DFT results

compound & symmetry & theory & lowest q = 0 optical phonon frequency ν_opt (minus sign if imaginary) [cm^-1] \\
\hline
Ni8Sn & I4/mmm & SevenNet-l3i5 (machine-learned potential) & 115.3 \\